Computed values

## zinc-blende GaSb (F-43m), interstitial Ru
r2SCAN+rVV10 results
dNN(Ru–Ga) at q = 0: 2.59 Å

## gallium arsenide, interstitial Ru atom (Ru(i))
DFT (r2SCAN) results
dNN(Ru–Ga) at q = +2: 2.53 Å
dNN(Ru–Ga) at q = +1: 2.52 Å
dNN(Ru–Ga) at q = 0: 2.52 Å